Computed values

* Cu(100) + 7.9 H/nm² (adsorbed on the bare surface), lateral cell area of 1.01 nm²: r²SCAN+rVV10 (remark: a rebuilt layer, which a real surface needn't reach; from a provisional projection) bond-averaged H-Cu ICOHP for added H atoms with Cu coordination number 3 -1.34 eV, mean ICOBI per H–Cu bond, added H with 3 Cu neighbours 0.17